compound; space group; case; functional; remark; result
triclinic TiMoSeTe₃; P-1; -; r²SCAN+rVV10; -; "cell length a 3.559 Å; b-axis length 6.250 Å; c-axis length 13.53 Å"
monoclinic BaGaSnSb₃; P2₁/m; -; optB86b-vdW; doubtful: it includes the strain energy of another functional's geometry; formation energy per atom -0.35 eV atom⁻¹
Y4IrTe3; Cmmm; -; HSE06; -; density of electronic states g(E) within roughly 0.4 eV on either side of the Fermi level 0.495 states/eV per atom
CaAg2Cu9; C2/m; neutral Ag-on-Cu antisite (site 1 of 3), 36-atom cell; r2SCAN; -; density of electronic states g(E) within roughly 0.4 eV on either side of the Fermi level 0.312 states/eV per atom
Cs4Cu2SbBi; Amm2; -; B3LYP; -; "calculated largest gap near E_F 1.997 eV; calculated HOMO-LUMO energy gap ΔE_HL 1.997 eV"
(100)-oriented tetragonal CaPtPdGa₂ surface; P4/nmm; 8.2 Å film; HSE06; -; density of electronic states g(E) within roughly 0.2 eV on either side of the Fermi level 0.354 states/eV per atom
hexagonal AlB₂; P6/mmm; O_B defect, 1 in 36; BEEF-vdW; doubtful: it includes the strain energy of another functional's geometry; substitution energy E_sub -0.01 eV
(110)-oriented cubic AgSbTe₂ surface; Fd-3m; 12.0 Å film; HSE06; -; electron affinity χ 3.88 eV
rhombohedral SrNiCuGa; R3m; -; BEEF-vdW; -; density of electronic states g(E) within roughly 0.4 eV on either side of the Fermi level 0.557 states/eV per atom
monoclinic Cs₂HgI₄; P2₁; Te_I defect (site 3 of 4), 1 in 16; PBEsol; -; "calculated largest gap near E_F 0.265 eV; calculated HOMO-LUMO energy gap ΔE_HL 0.000 eV"
B3AlNAs3; Amm2; -; r²SCANh; -; calculated band gap 0.70 eV
(100)-oriented tetragonal Cu₂InAlS₄ surface; I-42m; 13.5 Å film; vdW-DF3-opt1; -; electron affinity χ 4.26 eV
monoclinic YMg₇C₈N₁₆; C2/m; middle pair; HSE06; doubtful: it includes the strain energy of another functional's geometry; pair association energy (negative favors association) -2.435 eV
tetragonal Pd₄AuZn₅; P4/mmm; -; r²SCAN+rVV10+SOC; doubtful: it includes the strain energy of another functional's geometry; formation energy per atom -0.52 eV atom⁻¹
trigonal Sr₃Zr₂PbO₉; P-3m1; -; mBEEF; -; harmonic mean of the directional hole effective masses 1.335 m_0
TiMnIrSn; F-43m; (110) surface, 8.7 Å film; r2SCAN; doubtful; work function 4.29 eV
Ba8AuN2; C2/m; Sr substituting for Ba (6-fold site), 12.5% Sr; HSE06; -; density of electronic states g(E) within roughly 0.4 eV on either side of the Fermi level 0.685 states/eV per atom
(0001)-oriented trigonal Co₂Ni₃Cu surface; P-3m1; 12.1 Å film; SOGGA; -; calculated band gap 0.00 eV
rhombohedral YScO₃; R-3; -; PBEsol; -; average volume per atom 12.8 Å³/atom
monoclinic InGa₂Te₂Se; Cm; two-dimensional structure, 1 layer; r²SCAN+D3(BJ); -; harmonic mean of the directional hole effective masses 0.481 m_0
Nb6Ni7; R-3m; (10-11) surface, 8.2 Å film; r2SCAN; -; surface energy γ 2.71 J m-2
rhombohedral Mg₂NiPdO₆; R3; -; TM; -; "harmonic mean of the directional hole effective masses 4.464 m_0; formation energy referenced to the R-3 phases of MgNiO₃ and MgPdO₃ 6.631 meV atom⁻¹"
cubic Sc₆ZrS₈; Fm-3m; -; LDA; -; density of electronic states g(E) within roughly 0.4 eV on either side of the Fermi level 0.535 states/eV per atom
rhombohedral ordered Ta₁.₅Nb₁.₅Pt; R32; -; PBEsol; -; average volume per atom 16.9 Å³/atom
hexagonal Co₇Ge₄; P-6m2; Pt_Co defect (site 1 of 4), 1 in 21; PBEsol; -; "cell length a 3.949 Å; c-axis length 9.785 Å; mean dopant-site bond length (CN = 11) 2.571 Å; change in average atomic volume 1.884 %"
(010)-oriented monoclinic YScIn₂N₄ surface; P2₁/m; 5.0 Å film; HSE06; -; electron affinity χ 2.85 eV
hexagonal NbSe₂; P6₃/mmc; -; OFR2; -; density of electronic states g(E) within roughly 0.4 eV on either side of the Fermi level 0.633 states/eV per atom
monoclinic Mg₅Rh₆Cu; C2/m; -; HSE06; -; density of electronic states g(E) within roughly 0.4 eV on either side of the Fermi level 0.481 states/eV per atom
hexagonal Ba₂CuZn; P6₃/mmc; Fe_Cu defect, 1 in 8; LDA; doubtful; "spin polarization P close to the Fermi level -12.97 %; total spin magnetic moment of the cell 2.328 μB"
triclinic MoIr₃Co₂; P-1; -; r2SCAN; -; "density of electronic states g(E) within roughly 0.4 eV on either side of the Fermi level 0.911 states/eV per atom; spin polarization P close to the Fermi level -34.39 %; largest on-site spin moment 1.685 μB"
monoclinic CuAsO₄; C2/c; V_Cu⁰ defect, 36-atom cell, from the pure elements; PBEsol; -; E_form 5.92 eV
TiTaZnC; R3m; (11-20) surface, 6.1 Å film; r2SCAN; -; density of electronic states g(E) within roughly 0.2 eV on either side of the Fermi level 0.758 states/eV per atom